{"formula": "weberite-type Ho3TaO7", "xc": "HSE06 hybrid DFT", "remark": "4f levels left out", "calculated least direct gap [eV]": 5.40, "calculated band gap with spin-orbit coupling [eV]": 5.08}